First-principles data

Task: estimate the r²SCAN result for ScTiCu4Al2 (#123).
Answer: interband ε2 (3 eV) 11 and interband ε2 (5 eV) 13

Task: estimate the r²SCAN result for Hf2ZrV9 (R-3m).
Answer: net spin moment (with spin-orbit coupling) 0.21 μB per formula unit

Task: estimate the r²SCAN result for K2EuNb2O7 (#139).
Answer: volume 14.3 Å³ per atom

Q: What does r²SCAN give for LaPd5P (#123)?
A: The electrons per atom (filled shells, P 3p) is 3.5 and the band centre from the Fermi level (filled shells, P 3p) is -5.26 eV.

Q: What does r²SCAN give for CaMgB6O8(OH)6·3H2O (P2/c)?
A: The electron effective mass is 0.60 electron masses.

Task: estimate the r2SCAN shifted to the HSE06 gap result for KCrAlH6 (#187).
Answer: calculated onset above band gap 0.00 eV, onset of direct absorption at 10 per μm 1.26 eV, direct absorption at 589 nm 26 per μm and efficiency of an ideal solar cell 0.5 μm thick by direct absorption 32.9 %

Task: estimate the r2SCAN + spin-orbit coupling result for ZrCo4Sn (#216).
Answer: orbital moments (spins along a, Zr) -0.015 μB, orbital moments (spins along a, Co) 0.083 μB and orbital moments (spins along a, Sn) -0.002 μB

Task: estimate the r²SCAN result for Ag3In2(PO4)3 (#15).
Answer: elastic constant (C44) 39.8 GPa, elastic constant (C55) 40.4 GPa, elastic constant (C66) 26.2 GPa, elastic constant (C15) 23.4 GPa, elastic constant (C25) 13.1 GPa and elastic constant (C35) 3.9 GPa